Computed values

RPBE gives Al_Cu-V_Cu pair in CuAl (space group C2/m) (angle between the a and c axes of 125°) (remark: the same calculation in r2SCAN missed its lab check on diffusion in compounds; a lower path may exist) a migration barrier along the a axis of 1.23 eV, a diffusion activation energy Q along the a axis, defect formation plus migration, stoichiometric composition at 300 °C of 1.90 eV, a migration energy along a, referenced to the lowest-energy metastable state on the migration path of 1.16 eV, a migration barrier along b of 1.19 eV, an activation energy for diffusion along b (formation + migration), stoichiometric crystal at 300 °C of 1.86 eV and an E_m (∥ b) from the lowest metastable minimum on the path of 1.07 eV. r2SCAN predicts that the B_Ga–Zn_Ga center in GaN (charge -1, C1 symmetry, local vibrational mode: the 4th highest of 8, mostly of atoms other than the defect's B, in a phonon gap) (remark: its lab check passed, but had no case like this) has an isotopic shift Δν in the harmonic approximation (¹⁰B relative to ¹¹B at the B atom of the defect) of 0.5 cm-1. transition-state theory on r²SCAN+rVV10 predicts that the reaction OH* + aniline → NHPh* + H2O on low-cristobalite SiO2(101) carrying 4.9 single (non-geminal) silanols per nm² (1.63 nm² surface unit cell, gas-phase pressure of 10 Pa) (remark: this method missed its lab check on sticking probabilities) has an activation energy of the reaction from the adsorbed state, from the local Arrhenius slope at 250 °C of 1.63 eV, a log10 of the pre-exponential factor for the reaction from the adsorbed state in s⁻¹ at 250 °C of 11.7, a log10(k/s⁻¹) from the adsorbed state at 250 °C of -4.0, a log10 of the back-reaction rate constant in s⁻¹ at 250 °C of 5.0 and a log10 of the reactive uptake coefficient at 250 °C of -14.3. r2SCAN gives an O atom (bonded to 1 In, 1 Ga and 1 Zn; 2.49 Å from the defect) at an O vacancy holding one H (charge -1; as H on metal; the missing O was bonded to 2 In and 1 Ga; nearest metals Ga at 1.5 Å, In at 1.7 Å, In at 2.3 Å, Ga at 3.8 Å and In at 3.9 Å) in amorphous InGaZnO_x (In/Ga/Zn molar ratio 2/1/1) (remark: such values missed their lab check; a learned potential made the glass; metals trap two of the electrons, and in HSE06 such forms are almost never as stable as charge +1) a C_Q(¹⁷O) of 5.94 MHz and an asymmetry parameter η of the electric field gradient tensor of 0.75. ωB97X-D3(BJ) predicts that the transition state of the gas-phase oxidative addition RhCp(CO) + H2O → RhHCp(OH)(CO) (singlet pathway) has an imaginary-mode wavenumber (magnitude) of 1138 cm-1 and a net Hirshfeld charge on the first reactant moiety of 0.19 e. r²SCAN+rVV10 predicts that Ir(111), with a quarter layer of O in fcc hollows (2×2), after adsorbing 11.8 Cl per nm² (A = 1.02 nm² per surface cell) (remark: a rebuilt layer, which a real surface needn't reach; from a provisional projection; r2SCAN+rVV10's magnetism here may be an artefact) has a mean Cl-Ir ICOHP for added Cl bonded to 1 Ir of -3.65 eV and an ICOBI-derived mean bond order of Cl–Ir bonds formed by added Cl having 1 Ir in the first coordination shell of 0.56. r²SCAN + spin-orbit coupling + Boltzmann transport with a constant relaxation time predicts that C49 HfGe2 (structure optimized with r2SCAN, axes chosen so that b > a > c) (remark: the same calculation in r2SCAN missed its lab check on Hall coefficients for a constant mean free path; so anisotropic that a polycrystal's value can lie far from the mean) has an ordinary low-field Hall coefficient R_H for B ∥ a at 295 K (negative for electrons) of -22.5 ×10⁻¹⁰ m³/C, a weak-field ordinary Hall coefficient at 295 K with the magnetic field along the b axis of -4.78 ×10⁻¹⁰ m³/C, a low-field ordinary R_H (295 K, H ∥ c) of -25.7 ×10⁻¹⁰ m³/C and an orientation-averaged normal Hall coefficient at 295 K (low field, negative for n-type conduction) of -17.7 ×10⁻¹⁰ m³/C. LAK ΔSCF on r²SCAN geometries gives a Ga atom (neighbours O at 1.83, 1.85 and 1.89 Å; H at 1.61 Å; nearest metal Ga at 2.98 Å; 1.61 Å from the defect) at an O vacancy holding one H (charge +1; as H on metal; the missing O was bonded to 1 In, 2 Ga and 1 Zn; nearest metals Ga at 1.8 Å, In at 2.0 Å, Ga at 2.5 Å, Zn at 2.6 Å and Ga at 3.7 Å) in amorphous In-Ga-Zn oxide (In:Ga:Zn = 1:2:1) (remark: not checked against measurements; a learned potential made the glass; without the cell's charged background, about 0.2 eV higher per unit of positive charge) a ΔE_B(Ga 2p) with respect to the pristine-film Ga average of -0.07 eV.